Computed values

Compound, Space group, Case, Method, Remark, Result
N vacancy near the interface of Si3N4 on the polar faces of GaN, -, "Ga-face (0001) GaN/a-Si3N4 interface 1, site 5.5 Å into the Si3N4, bonded to 3 Si, E_F = E_VBM of GaN, μ from N2 molecules", HISS, one site in one model; includes a wider rearrangement of the stack; the defect moves or rebonds away from this site; not converged with the cell's size; not checked against measurements, formation energy of the -1 charge state 5.22 eV
β-Si3N4(0001) with 6.0 NH2 and 6.0 NH per nm², -, "band of the antisymmetric Mo-Cl stretch of Cl bonded to Mo (mixed with the skeletal bend at Mo bonded to four Cl and N; one mode per cell) at the reacting site before the step N-MoCl4* + NH3 → N-MoCl3(NH2)* + HCl (earlier: MoCl5 binds at N-H and loses Cl as HCl; one surface proton had also moved), 1.5 nm² cell", r²SCAN+rVV10, "less sure, as it couples to atoms that were held", relative weight of the specified vibration in the band 69 %
silicon-containing Σ = 7 (321)[-111] symmetrical tilt boundary in body-centred cubic Mo, -, "on Mo sites, solute coverage 5.38 atoms/nm²", r²SCAN + Landauer transport, this method missed its lab check on pure metals' clean boundaries; the solute changed the boundary's structure; may not be converged, segregation-induced change in GB specific resistance 0.452 fΩ m²; specific resistance 1.22 fΩ m²; mean electron reflection probability 59.2 %; G/A (Landauer) 0.4858 ×10¹⁵ S/m²
gas-phase reaction CoCp(CO)(PH3) → CoCp(PH3) + CO, -, -, a collision-limit estimate on r²SCAN-D4//PBE0-D3(BJ), not checked against measurements, upper bound on log10(k∞/s⁻¹) at 200 °C -2.6; upper bound on log10(k∞/s⁻¹) at 300 °C 1.1; upper bound on log10(k∞/s⁻¹) at 400 °C 3.7
CdTe, F-43m, "slip by 1/2[1-10] on (111), in the shuffle set, with 10×10²⁰ free holes per cm³", HSE06 on r²SCAN geometries, not checked against measurements, γ_usf with in-plane atomic positions held fixed and relaxation along the plane normal 468 mJ/m²
reaction cyclo[CH2CH2CHCHCH]* → CpH* + H* on Al-terminated θ-CuAl2(001), -, -, optB88-vdW//rev-vdW-DF2, not checked against measurements, reaction energy with each species adsorbed separately 0.35 eV
3C-CSi, #216, Re_Si, r²SCAN with HSE06 band edges, such peaks were too low in GaN, "free-to-bound emission peak (radiative electron capture, initial q = +2) 1.43 eV"
the reaction CH2N* → HCN* + H* on Si-terminated MnP-type RhSi(011) (axes b < a < c), -, -, rev-vdW-DF2, this method missed its lab check, activation energy (E_a) relative to the adsorbed reactant state 0.89 eV
polar orthorhombic (Pca21) HfO2 with N on 3.12% of the anion sites and compensating vacancies on 1.56% of the O sites, -, "(111) film at +2% biaxial strain, Hf32O61N2 cell, single domain, axis 1 the long one and 3 along the polarization as counted from fluorite", DFT (PBEsol), not checked against measurements, e33 -1.15 C/m²; e31 -2.24 C/m²; e32 -1.49 C/m²; e15 -0.40 C/m²; e24 0.62 C/m²
wurtzite OZn, -, "N_i, charge +1, spin 1, about Cs symmetry, nucleus: Zn with 4 O at 1.91 to 2.11 Å, 2.81 Å from the atom with the most spin", PBEsol on HSE06 geometries, -, ⁶⁷Zn quadrupolar coupling constant C_Q 44.1 MHz; site spin magnetisation (Voronoi-cell integration) 0.019 electrons
"hydrogenated amorphous silicon, with 10% H (modelled as H12Si108)", -, "one triplet O2 molecule, at one cell's lowest site, centred 2.22 Å from the nearest atom of the undisturbed glass, closest contact O to H 2.35 Å", r²SCAN on r²SCAN+rVV10 geometries, "not checked against measurements; a learned potential made the glass; the search can miss sites where the gas takes an electron or reacts; for the intact gas, which may also react with the glass", "dissolution energy (referenced to the free gas, negative if favorable) 0.19 eV"
isolated neutral Rh–Cd diatomic system, -, "lowest state identified, atoms colliding head-on, vs. initial relative kinetic energy", scalar-relativistic PBE0, not checked against measurements, minimum interatomic separation R_min in a collision at 1000 eV 0.702 Å; minimum interatomic separation R_min in a collision at 3000 eV 0.505 Å
"alpha-cristobalite SiO2 (101) surface, single silanol coverage 4.9 /nm²", -, "reaction O-H* + ZrCl4 → O-ZrCl3* + HCl (first ligand exchange), in-plane supercell area 1.63 nm²", transition-state theory on rev-vdW-DF2//r²SCAN+rVV10, r2SCAN+rVV10 missed its lab check on barriers; a lower path may exist; the saddle may be that of another motion, "log10 of the number of barrier crossings per second per free site from the gas at 1 Torr, 300 °C 4.3; log10 of the number of barrier crossings per second per free site from the gas at 1 Torr, 400 °C 3.8; lg(k/s⁻¹), adsorbed state → TS, at 100 °C 7.1; lg(k/s⁻¹), adsorbed state → TS, at 200 °C 8.5; lg(k/s⁻¹), adsorbed state → TS, at 300 °C 9.5; lg(k/s⁻¹), adsorbed state → TS, at 400 °C 10.2"
separation of gas-phase Ca(O2CH) into neutral Ca and O2CH fragments, -, -, r²SCAN-D4//ωB97X-D3(BJ), not checked against measurements, bond dissociation energy (BDE) at 0 K 4.81 eV
rs-GaN with 12.5 cation% Ca and 12.5 cation% Hf, -, "fully relaxed, single Ga36Ca6Hf6N48 SQS", r²SCAN+rVV10, -, average Bader charge of Ga 1.64 e; average Bader charge of Hf 2.42 e; average Bader charge of Ca 1.46 e; average Bader charge of N -1.72 e
a-Al2O3 on a-InGaZnO4, -, mean line of the regular Ga atoms inside the amorphous InGaZnO4 in a stack, r²SCAN ΔSCF on HSE06 geometries, one small model of the interface, "Ga 2p XPS chemical shift relative to the free GaCl3 molecule (solid referred to the valence band edge of amorphous InGaZnO4, molecule to the vacuum level) -10.37 eV"
AlRh, #221, "shear plane (112), shear direction [-1-11], remaining stresses zero", r2SCAN meta-GGA, -, shear-induced dilatation at 21% shear strain 1.6 %; shear-induced dilatation at 24.5% shear strain 2.0 %; shear-induced dilatation at 28% shear strain 2.4 %; shear-induced dilatation at 31.5% shear strain 2.8 %; shear-induced dilatation at 35% shear strain 3.2 %; shear-induced dilatation at 38.5% shear strain 3.6 %
a-InGaO (In:Ga = 1:2), -, "In atom (with a share of the trapped electrons; neighbours O at 2.13, 2.21, 2.27 and 2.57 Å; nearest metal In at 3.15 Å; 2.41 Å from the defect) at interstitial H (charge -1; as a hydroxyl; nearest metals In at 2.4 Å, In at 2.7 Å, In at 2.7 Å, In at 2.8 Å and In at 3.0 Å)", r2SCAN meta-GGA, "a learned potential made the glass; it may ionize in a larger cell; metals trap two of the electrons, and in HSE06 such forms are almost never as stable as charge +1; includes a lasting rearrangement of the glass", s-electron gain inside the atomic sphere vs. the same atom with no defect 0.22
Ni3Si, #221, "F_i, energetically preferred site, F with 1 Si and 3 Ni neighbors, referenced to F2 gas", RPBE on rescaled r²SCAN geometries, not checked against measurements, dissolution energy neglecting zero-point vibrations 1.90 eV; solution energy including r2SCAN zero-point energy 1.95 eV
two-Si-backed N dangling-bond trap near the Si2N2O-on-Si(001) interface, -, "0.9 Å into the amorphous Si2N2O from interface 1, total charge +1, reaction: among the atoms of N-H + H on an anion, a step that breaks Si-H, Si-Si, Si-H and N-H and forms Si-Si, Si-N and H-H", HSE06 hybrid DFT, "one path at one site in one model; a more direct path may be much lower; an end point may not be fully relaxed; more than one step, with one saddle converged; the path dips below its start; not checked against measurements", forward energy barrier 1.01 eV
gas-phase reaction AlEt2Cl → AlHEtCl + C2H4, -, -, transition-state theory on PBE0-D3(BJ), not checked against measurements; the saddle lies below the separated products, "log10 of the first-order rate coefficient at the high-pressure limit, in s⁻¹, at 200 °C -2.2; log10 of the first-order rate coefficient at the high-pressure limit, in s⁻¹, at 300 °C 0.5; log10 of the first-order rate coefficient at the high-pressure limit, in s⁻¹, at 400 °C 2.4"
amorphous TiO2, -, "one H2O molecule, at one cell's bottleneck, in a ring of 5 Ti and 5 O atoms, centred 1.6 Å from the nearest atom of the undisturbed glass, closest contact H to O 1.48 Å", rev-vdW-DF2 on r²SCAN+rVV10 geometries, "not checked against measurements; a learned potential made the glass; bonds of the glass change; for the intact gas, which may also react with the glass; a lower path may be missing", "gas permeation barrier, taken as the maximum insertion energy along the easiest path through the glass with respect to the free gas 1.75 eV; E_TS − E_min for diffusion (TS: highest point of the easiest path through the glass, min: lowest-energy site) 2.27 eV"
polar o-Hf0.5Zr0.5O2 with 6.25% of the cations replaced by La and 1.56% of the O sites left vacant as compensation, -, "(111) film, 0% biaxial strain, Hf15Zr15La2O63 SQS cell, single domain, axis 1 = long axis, axis 3 ∥ P (fluorite reference)", r²SCAN+rVV10, not checked against measurements, "d33,f (clamped film, out-of-plane) -3.55 pm/V"
a-In–Ga–Zn–O with cation ratio In:Ga:Zn = 3:1:2, -, "Zn atom (bonded to 4 O; 3.92 Å from the defect) at an O vacancy (charge +2; the missing O was bonded to 2 In and 2 Zn; nearest metals Zn at 2.1 Å, In at 2.4 Å, In at 2.5 Å, Zn at 2.5 Å and In at 3.2 Å)", LAK on r²SCAN geometries, such values missed their lab check; a learned potential made the glass, ⁶⁷Zn quadrupole coupling constant (C_Q) 24.1 MHz